DFT-r2SCAN run on Ag5Sc4Sr (space group P4/mmm, no. 123) finished: theoretical electronic band gap = 0.00 eV
DFT-HSE06 run on Al4Gd4O11 (space group P1, no. 1) finished: theoretical electronic band gap = 2.22 eV
DFT-HSE06 run on Rb2RaTa2O7 (space group I4/mmm) finished: theoretical electronic band gap = 3.50 eV
DFT-HSE06 run on InAcF6 (space group Fm-3m, no. 225) finished: theoretical electronic band gap = 7.73 eV
DFT-HSE06 run on NpScYO6 (space group P-31c, no. 163) finished: theoretical electronic band gap = 3.86 eV
DFT-r2SCAN run on Y2GeSi (space group P21/m, no. 11) finished: theoretical electronic band gap = 0.00 eV
DFT-HSE06 run on ZnAu4La2Si3 (space group P-4m2, no. 115) finished: theoretical electronic band gap = 0.00 eV
DFT-r2SCAN run on Ag5Sn (space group C2/m) finished: theoretical electronic band gap = 0.00 eV
DFT-HSE06 run on Chevrel-phase Mo3Te4 finished: theoretical electronic band gap = 0.00 eV; vs observed: band gap = 0 eV (hR15, a metal, no gap)
r2SCAN+U run on InMnBiO6 (space group P-31c, no. 163) finished: theoretical electronic band gap = 1.67 eV
r2SCAN+rVV10 run on CdH3SI3 (space group Pm) finished: theoretical electronic band gap = 2.60 eV
DFT-HSE06 run on PaH2Cl2 (space group R-3m, no. 166) finished: theoretical electronic band gap = 1.01 eV
DFT-r2SCAN run on FeWTa2 (space group Fm-3m, no. 225) finished: theoretical electronic band gap = 0.00 eV
DFT-HSE06 run on Ag2Te (space group Pmmn, no. 59) finished: theoretical electronic band gap = 0.10 eV; vs observed: Ag2Te (P21/c): band gap = 0.02 eV
DFT-HSE06 run on ZnLa4Te3 (space group Cmmm, no. 65) finished: theoretical electronic band gap = 0.00 eV
DFT-HSE06 run on PbCe2At2 (space group P-3m1, no. 164) finished: theoretical electronic band gap = 0.48 eV
DFT-HSE06 run on TbBe3P3 (space group R-3) (remark: 4f levels left out) finished: theoretical electronic band gap = 0.80 eV
DFT-HSE06 run on Er3O2F5 (space group Pnma, no. 62) (remark: 4f levels left out) finished: theoretical electronic band gap = 7.49 eV
DFT-HSE06 run on Tl3Fr2Cl5 (space group C2/m, no. 12) finished: theoretical electronic band gap = 3.80 eV
DFT-HSE06 run on Tl3Bi2CrTe6 (space group C2/m) finished: theoretical electronic band gap = 0.09 eV
DFT-HSE06 run on C13H13N3O5 (space group P-1, no. 2) finished: theoretical electronic band gap = 2.06 eV
DFT-r2SCAN run on SnCuAu2 (space group R3m, no. 160) finished: theoretical electronic band gap = 0.00 eV
DFT-HSE06 run on KEu2Cl6 (space group P-31m) finished: theoretical electronic band gap = 0.00 eV
DFT-HSE06 run on ZnGdKTe3 (space group Cmcm, no. 63) finished: theoretical electronic band gap = 2.06 eV
DFT-HSE06 run on RuRbCsF6 (space group P312, no. 149) finished: theoretical electronic band gap = 2.53 eV
DFT-HSE06 run on InBiS2 (space group P2, no. 3) finished: theoretical electronic band gap = 0.00 eV
DFT-HSE06 run on GdCeSi2I2 (space group P3m1, no. 156) finished: theoretical electronic band gap = 0.00 eV
DFT-HSE06 run on CuCsF6 (space group R-3m, no. 166) finished: theoretical electronic band gap = 2.68 eV
DFT-r2SCAN run on Ca2IrCuN (space group P4/mmm) finished: theoretical electronic band gap = 0.00 eV
DFT-HSE06 run on SnZnCa (space group Pnma, no. 62) finished: theoretical electronic band gap = 0.00 eV
DFT-HSE06 run on TlI-type AgCl finished: theoretical electronic band gap = 1.86 eV; vs observed: AgCl (rock-salt, Fm-3m): band gap = 3.3 eV (indirect)
DFT-HSE06 run on ZrAlCuS4 (space group Imma, no. 74) finished: theoretical electronic band gap = 0.87 eV